First-principles data

Q: What does AM05 give for Ta3MoN2 (P3m1)?
A: The average DOS within approximately ±0.2 eV of the Fermi level is 0.482 states/eV per atom.

Task: estimate the PBEsol+U result for Zr3MnO (Pm-3m) (-1% uniaxial strain along [110]).
Answer: average DOS within approximately ±0.2 eV of the Fermi level 0.954 states/eV per atom, spin polarization around the Fermi energy -33.35 % and max. atomic spin moment ms 4.282 μ_B